Calculated properties

Mg6YAg4 (P-6m2), neutral Ag vacancy (9-fold site), 33-atom cell by PBEsol → density of states within about 0.4 eV of the Fermi level 0.436 states/eV per atom
L12 Ni<sub>3</sub>Sn (Pm-3m, No. 221), calcium dopant on a nickel site, dopant: Ca, 8.33% by PBEsol → density of states within about 0.4 eV of the Fermi level 0.684 states/eV per atom
TiTaCo<sub>2</sub>Al<sub>4</sub> (P4mm, No. 99), hafnium dopant on a tantalum site, substitution level 1/4 by HSE06 → density of states within about 0.4 eV of the Fermi level 0.427 states/eV per atom
Ti<sub>3</sub>TaAl<sub>8</sub> (Amm2, No. 38), neutral titanium vacancy (site 1 of 3), 36-atom simulation cell by r2SCAN → density of states within about 0.4 eV of the Fermi level 0.406 states/eV per atom